First-principles data

Q: What does LAK on r²SCAN geometries give for a Zn atom (neighbours O at 1.96, 1.96 and 2.05 Å; H at 1.68 Å; nearest metal Zn at 2.61 Å; 1.68 Å from the defect) at an O vacancy holding one H (charge -1; as H on metal; the missing O was bonded to 4 Zn; nearest metals Zn at 1.6 Å, Zn at 1.7 Å, Zn at 1.7 Å, Zn at 2.2 Å and Zn at 3.5 Å) in amorphous Ga-Zn oxide (Ga:Zn = 1:5) (remark: such values missed their lab check; a learned potential made the glass; metals trap two of the electrons, and in HSE06 such forms are almost never as stable as charge +1)?
A: The ⁶⁷Zn quadrupole coupling constant (C_Q) is -21.5 MHz and the EFG asymmetry parameter η is 0.77.

Task: estimate the HSE06 on r²SCAN geometries result for an O atom (bonded to 1 In, 1 Ga and 1 Zn; 2.82 Å from the defect) at interstitial H (charge +1; as a hydroxyl; nearest metals Zn at 2.4 Å, In at 2.6 Å, In at 2.7 Å, In at 2.8 Å and In at 3.4 Å) in In-Ga-Zn oxide (amorphous, 3:1:1 metal atomic ratio) (remark: such values missed their lab check; a learned potential made the glass).
Answer: oxygen-17 quadrupolar coupling C_Q 5.43 MHz

Q: What does HSE06-D3//r²SCAN+rVV10 give for GaMe3 adsorbed on a free monolayer of MoSe2 (coverage 0.66 per nm², intact) (remark: not checked against measurements)?
A: The binding energy to the surface (negative if bound) is -0.75 eV.

Q: What does r²SCAN+rVV10 give for the 4H-SiC(0001) surface with every top-layer Si capped by one H, after 6.1 H per nm² are exchanged for Cl (0.98 nm² cell) (remark: from a provisional projection; on the hexagonally stacked one of this polytype's two terraces)?
A: The mean Cl-Si ICOHP for added chlorine bonded to 1 Si is -7.55 eV and the ICOBI bond index of the Cl–Si bonds, averaged over added Cl with Si coordination number 1 is 0.88.

Task: estimate the HISS result for gallium-site iridium (Ir_Ga) in GaP (net spin 3 μB at charge -1 and 2 μB at charge -2) (remark: the spin is unsure).
Answer: mass-weighted lattice relaxation ΔQ between the -1 and -2 charge states 2.64 amu^½ Å and maximum atomic displacement between charge states -1 and -2 0.14 angstrom

Task: estimate the HISS result for interstitial nitrogen (Nᵢ) in bixbyite In₂O₃ (net spin 0 μB at charge +3 and 1 μB at charge +2).
Answer: mass-weighted lattice relaxation ΔQ between the +3 and +2 charge states 4.30 amu^½ Å and maximum atomic displacement between charge states +3 and +2 0.60 angstrom

Q: What does r2SCAN meta-GGA give for an O atom (bonded to 2 Ga and 1 Zn at 1.84 to 1.89 Å) in a-Ga-Zn-O (cation ratio Ga:Zn = 1:2) (defect-free, quenched sample 4) (remark: such values missed their lab check; a learned potential made the glass)?
A: The oxygen-17 quadrupolar coupling C_Q is 4.97 MHz and the EFG asymmetry parameter η is 0.55.

Task: estimate the r2SCAN meta-GGA result for S on O's site next to interstitial H in monoclinic HfO2 [P21/c] (charge +3, on the O site with 3 Hf at 2.04 to 2.14 Å, atom: S with 1 O at 1.70 Å and 4 Hf at 2.50 to 3.23 Å, part of the defect).
Answer: net Bader charge on S in the ground state -0.10 e

Q: What does HSE06 on r²SCAN geometries give for an O atom (bonded to 2 In and 1 Ga; 3.10 Å from the defect) at an O vacancy with one H 3.4 Å away (charge +1; as H on metal; the missing O was bonded to 1 In and 3 Ga; the metals nearest to the vacant site are Ga at 1.8 Å, Ga at 2.0 Å, Ga at 2.2 Å, In at 2.7 Å and Ga at 3.3 Å) in a-In-Ga-O (cation ratio In:Ga = 1:2) (remark: such values missed their lab check; a learned potential made the glass)?
A: The oxygen-17 quadrupolar coupling C_Q is 3.92 MHz.

Task: estimate the CCSD(T)//ωB97X-D3(BJ) result for the gas-phase dissociation InMe3(NHMe2) → InMe2(NHMe2) + CH3 (remark: not checked against measurements).
Answer: bond strength (BDE, 0 K) 2.86 eV

Task: estimate the r²SCAN on HSE06 geometries result for the vacancy–sulfur complex (V_Ga–S_As) in GaAs (charge 0, spin 1, about Cs symmetry, nucleus: As with 3 Ga at 2.44 to 2.47 Å, 3.61 Å from the atom with the most spin) (remark: the ground state is unsure).
Answer: arsenic-75 quadrupolar coupling constant C_Q 42.2 MHz and Voronoi atomic spin population ρ 0.253 electrons

Q: What does DD-r²SCAN give for C on O's site next to interstitial Li in alpha-quartz SiO2 [P3221] (net spin 1 μB at charge 0 and 0 μB at charge -1) (remark: such values missed their lab check)?
A: The vertical emission energy for radiative electron capture at charge state 0 is 3.08 eV, the vertical optical transition energy for electron ionization at q = -1 is 5.64 eV, the vertical emission energy for recombination of a valence band hole with the defect in charge state -1 is 4.94 eV and the vertical hole photoionization energy of the defect in charge state 0 is 7.50 eV.

Task: estimate the BEEF-vdW on rev-vdW-DF2 geometries result for an ordered monolayer of the phosphonic acid C18H39O3P (R-PO(OH)2 → RPO3H* + H*, R = octadecyl, H* on a surface anion) on pristine AlN(101̄0) (3.24 molecules per nm², 1 per cell) (remark: not checked against measurements; protons moved, so the layer isn't quite the equation's product).
Answer: ΔE_rxn per molecule (vs uncoated surface + gas, negative if favourable) -7.36 eV

Task: estimate the r2SCAN meta-GGA result for Si on Ga's site with added H near the interface of Al2O3 on GaN(0001) (3.5 Å into the GaN from interface 1, the Ga face, (0001), of GaN against Al2O3) (remark: one site in one model; the passivant doesn't stay bonded at the defect; its depth differs with its charge; not checked against measurements).
Answer: E_b vs. free H atom (E_F = E_V of GaN, positive when bound) 2.70 eV and energy released on binding a free H atom with the Fermi level in the middle of the GaN band gap 1.52 eV

Task: estimate the HSE06 hybrid DFT result for the hydrogen–vacancy complex (Hᵢ–V_Ga) in monoclinic Ga₂O₃ (on the Ga site with 4 O neighbours at a mean 1.84 Å, net spin 1 μB at charge -1 and 0 μB at charge -2, in a metastable form at charge -1) (remark: such energies were too low in their lab check).
Answer: vertical emission energy for radiative electron capture at charge state -1 1.32 eV and vertical optical transition energy for electron ionization at q = -2 3.77 eV

Task: estimate the HSE06 ΔSCF on r²SCAN+rVV10 geometries result for a surface O atom (bonded to H and In, and to Al of the adsorbate; level with the adsorbate-free surface's top heavy atom) beside the adsorbed product of the step O-H* + O-AlEt2* → (O)2AlEt* + C2H6 (earlier: AlEt3 monomer binds at O-H and loses Et as C2H6) on a-InGaZnO₄ (6.9 OH/nm²) (coverage 0.86 per nm²) (remark: its lab check passed, but had no case like this; one small patch, and a learned potential made the glass; the surface is metastable, as it has a lower form; the product may have lower forms).
Answer: O 1s core ionization energy (relative to the vacuum level of the surface with no adsorbate, calibrated using one experimental peak) 536.73 eV and XPS chemical shift of O 1s from the substrate component 2.19 eV